{"compound": "MoSeS", "space_group": "P-3m1", "system": "electrons", "method": "r2SCAN + SOC", "remark": "The undoped crystal's own electrons and holes change the coefficient by 10 μV/K or more up to 10¹⁹ per cm³ at 900 K, and the second set's often at heavier doping and lower temperature too. Those values hang on the gap, and on giving electrons and holes the same relaxation time. r2SCAN usually makes a gap too narrow. HSE06 gives these bands a gap of 1.26 eV", "highest power factor over relaxation time (with a coefficient of at least 100 microvolt per K, 300 K) [×10¹⁰ W/(m K² s)]": 24}
{"compound": "K2S3", "space_group": "Cmc21", "system": "electrons", "method": "HSE06 + SOC", "highest power factor over relaxation time (300 K) [×10¹⁰ W/(m K² s)]": 6.9, "highest power factor over relaxation time (600 K) [×10¹⁰ W/(m K² s)]": 19, "highest power factor over relaxation time (900 K) [×10¹⁰ W/(m K² s)]": 31}
{"compound": "YAl7N8", "space_group": "Cm", "method": "r2SCAN meta-GGA", "elastic constant (C46) [GPa]": 10.8}
{"compound": "CaMgPd", "space_group": "Pnma", "method": "r2SCAN meta-GGA", "highest phonon energy [meV]": 32}